alpha-MoB2 (space group P6/mmm)
functional: rev-vdW-DF2
density of states within about 0.2 eV of the Fermi level: 0.496 states/eV per atom
mean Fermi velocity: 6.469 10⁵ m/s

ZrTiHf$_{4}$S$_{12}$, freestanding sheet
functional: optB88-vdW
ionization energy: 6.7 eV

SnSSe (space group P3m1), neutral Se vacancy (site 1 of 4), 36-atom cell, from the pure elements
functional: PBE+D3
remark: doubtful: it includes the strain energy of another functional's geometry
defect formation energy: 1.2 eV

rock-salt TiN (space group Fm-3m), (110) surface, 5.9 Å film
functional: DFT (PBEsol)
density of states at the Fermi level: 0.464 states/eV per atom